Calculated properties

RPBE on r2SCAN geometries run on substitutional Ge on the Ta site in amorphous Ta50C25N25, averaged over the different sites (remark: not checked against measurements; a learned potential made the glass; only 2 sites gave a value; sites were chosen for an easy hop of the host's atom) finished: vacancy binding energy, E_b, with a neighbouring Ta vacancy (positive if attractive) = -0.41 eV, activation barrier for a jump into an adjacent vacant Ta site = 0.14 eV, vacancy-hop activation energy relative to Ta self-diffusion (migration barrier difference minus binding energy) = -0.38 eV
optB88-vdW//rev-vdW-DF2 run on AlI adsorbed on Al-terminated D023-ZrAl3(110) (remark: the same calculation in rev-vdW-DF2 missed its lab check on binding energies) finished: free energy of adsorption with harmonic vibrational contributions at 200 °C and 10 Pa = -0.71 eV, free energy of adsorption with harmonic vibrational contributions at 300 °C and 10 Pa = -0.47 eV, free energy of adsorption with harmonic vibrational contributions at 400 °C and 10 Pa = -0.23 eV
PBEsol on HSE06 geometries run on diamond cubic Si (Fd-3m, #227), pair made of a substitutional sulfur dopant and a substitutional antimony dopant, charge 0, spin 1/2, about C3v symmetry, nucleus: Si with 4 Si at 2.35 to 2.37 Å, 3.75 Å from the atom with the most spin, mean of 6 alike (remark: the cell is far too small for this state; the isotropic part lacks core polarization) finished: ²⁹Si Fermi contact term = -13.0 MHz, b(²⁹Si) (A∥ = a + 2b) = -0.59 MHz
DLPNO-CCSD(T)/CBS//B3LYP-D4 plus ωB97M-V/SMD solvation run on Si–O bond cleavage in Si(OH)3-OH via acid hydrolysis with H3O⁺ in water, 4 added explicit waters, c(etchant) = 1 mol/L, along the associative path (remark: this method missed its lab check; in ωB97M-V/SMD it lies below a neighboring minimum, so is no barrier from that side; probably too high, as the hydronium must stay beside the bond) finished: relative Gibbs energy of TS1 (Si-O bond forming and H transfer, 25 °C, separated reactants taken as zero) = 65.9 kJ mol⁻¹
PBEsol ΔSCF on r2SCAN+rVV10 geometries run on bare Au(111), C atom (in C2H6Al; bonded to 3 H and Al; one of 2 alike) of the adsorbed product of the step AlMe3 → AlMe2* + Me*, coverage 0.86 per nm² (remark: its lab check passed, but had no case like this; the real surface's full reconstruction is left out; the product may have lower forms) finished: C 1s core-level binding energy relative to E_F (calibrated against one experimental peak) = 282.81 eV
CCSD(T)//ωB97X-D3(BJ) run on the gas-phase protolysis MoO2Cl2 + PH3 → MoO2(PH2)Cl + HCl (remark: the same calculation in ωB97M-V missed its lab check on transition metals' reaction enthalpies) finished: ΔH_rxn at 298 K = 77.1 kJ mol⁻¹
r²SCAN run on amorphous In-Ga-Zn-O (In:Ga:Zn = 1:3:2), In atom (neighbours O at 2.07, 2.09, 2.12, 2.13 and 2.16 Å; nearest metal In at 3.16 Å; 5.01 Å from the defect) at an O vacancy holding one H (charge 0; as H on metal; the missing O was bonded to 2 Ga and 1 Zn; nearest metals Ga at 2.0 Å, Zn at 2.0 Å, Ga at 2.1 Å, Ga at 3.4 Å and Zn at 3.9 Å) (remark: not checked against measurements; a learned potential made the glass; this method's Ga and In couplings were 30 to 70% too small in two measured radicals; the isotropic part lacks core polarization; this form is never the stable one in HSE06) finished: A_iso(¹¹⁵In) = 187 MHz, principal hyperfine parameter A_ii of ¹¹⁵In (smallest in magnitude) = 182 MHz, principal ¹¹⁵In hyperfine coupling constant of intermediate magnitude = 183 MHz, strongest principal hyperfine coupling to the indium-115 nucleus = 195 MHz
LAK on r2SCAN geometries run on amorphous In-Ga-Zn-O (In:Ga:Zn = 2:3:1), O atom (bonded to 3 Ga at 1.90 to 1.94 Å), quenched sample no. 8, free of defects (remark: such values missed their lab check; a learned potential made the glass) finished: NQCC C_Q for ¹⁷O = 4.54 MHz
RPBE//rev-vdW-DF2 run on MoO2Br2(ads) on Si-terminated t-MoSi2(112) (I precoverage = 5.6 nm⁻²), cell cross-section 1.24 nm^2 (remark: the same calculation in rev-vdW-DF2 missed its lab check on clean surfaces; the surface itself rearranges; the layer rearranges into a higher form than its reference, and a lower one may exist; an adsorbed state may be short-lived; the search may have missed a lower arrangement of the layer) finished: ΔE_ads relative to the clean surface (positive = weaker adsorption) = 1.95 eV
PBEsol on r2SCAN geometries run on TiSi2 (Cmcm), Mg migration by the vacancy mechanism, on Si's site, paired with a vacancy of Si, axes a < c < b (remark: the same calculation in r2SCAN missed its lab check) finished: activation energy for diffusion with a frozen-in vacancy concentration = 0.58 eV
r2SCAN+rVV10 run on aminated m-HfO2(001) with 3.8 bridging NH2/nm² and 3.8 bridging OH/nm², O atom (in HO2; bonded to H and O; donating an H bond to O) of reacted O3 (split into HO2 (with H from the slab, on Hf) and H2NO (with NH2 from the slab, with no bond to the surface)), coverage = 0.95/nm2 (remark: the surface is metastable, as it has a lower form; other products may be lower) finished: d(O–H) = 1.01 angstrom, oxygen–oxygen bond length = 1.39 angstrom, r(H···O) as hydrogen-bond donor = 1.59 angstrom, z − z(top heavy atom of the adsorbate-free surface) = 1.5 angstrom
LAK + Landauer transport run on Ag at the Σ3 (112)[1-10] symmetric tilt grain boundary in fcc Ir, substituting for Ir, 2.76 solute atoms per nm² (remark: the same calculation in r2SCAN missed its lab check on pure metals' clean boundaries; may not be converged) finished: ΔRA relative to the clean boundary = 0.082 fΩ m², AR = 0.685 fΩ m², mean electron reflection probability = 57.4 %, Landauer conductance divided by cross-sectional area = 0.8381 ×10¹⁵ S/m²